Simulation summary

amorphous indium gallium zinc oxide with an atomic ratio of In:Ga:Zn = 1:3:6, O atom (bonded to 1 In, 2 Ga and 1 Zn; 2.73 Å from the defect) at an O vacancy (charge +2; the missing O was bonded to 1 Ga and 3 Zn; nearest metals Zn at 1.7 Å, Ga at 2.3 Å, Ga at 2.6 Å, Zn at 2.8 Å and Zn at 2.8 Å) by r2SCAN meta-GGA (remark: such values missed their lab check; a learned potential made the glass; includes a lasting rearrangement of the glass) → ¹⁷O C_Q 2.16 MHz, η (EFG) 0.61
a-Ga-Zn-O (cation ratio Ga:Zn = 5:1), O atom (bonded to 3 Ga; 2.74 Å from the defect) at interstitial H (charge +1; as a hydroxyl; nearest metals Ga at 2.3 Å, Zn at 2.4 Å, Zn at 2.8 Å, Ga at 3.0 Å and Ga at 3.3 Å) by HSE06 on r2SCAN geometries (remark: such values missed their lab check; a learned potential made the glass) → ¹⁷O C_Q 5.03 MHz
amorphous indium gallium zinc oxide with an atomic ratio of In:Ga:Zn = 3:1:1, O atom (bonded to 2 In and 1 Ga; 2.82 Å from the defect) at an O vacancy holding one H (charge -1; as H on metal; the missing O was bonded to 2 In and 2 Zn; nearest metals Zn at 1.9 Å, In at 2.2 Å, In at 2.3 Å, Zn at 2.3 Å and Zn at 3.0 Å) by LAK on r2SCAN geometries (remark: such values missed their lab check; a learned potential made the glass; it may ionize in a larger cell; metals trap two of the electrons, and in HSE06 such forms are almost never as stable as charge +1) → ¹⁷O C_Q 2.50 MHz
amorphous In-Zn oxide (In:Zn = 1:1), O atom (bonded to 3 In and 1 Zn; 3.06 Å from the defect) at an O vacancy holding one H (charge +1; as H on metal; the missing O was bonded to 2 In and 2 Zn; nearest metals Zn at 1.9 Å, In at 2.1 Å, Zn at 2.6 Å, In at 3.0 Å and In at 3.6 Å) by r2SCAN meta-GGA (remark: such values missed their lab check; a learned potential made the glass) → ¹⁷O C_Q -1.81 MHz, η (EFG) 0.48